| Compound | Space group | Case | Method | Remark | Isotropic component of the ⁵⁷Fe A tensor [MHz] | Iron-57 axial hyperfine constant (A∥ − A<sub>iso</sub>)/2 [MHz] |
|---|---|---|---|---|---|---|
| wurtzite GaN | P6<sub>3</sub>mc, no. 186 | nearest-neighbor Fe<sub>Ga</sub>–P<sub>N</sub> pair, charge 0, spin 5/2, about C3v symmetry, nucleus: Fe with 3 N at 1.95 Å and 1 P at 2.25 Å, part of the defect and with the most spin | r²SCAN on HSE06 geometries | transition-metal guests' couplings missed their lab check; the orbital term is left out, and may be large | -8.53 | -0.43 |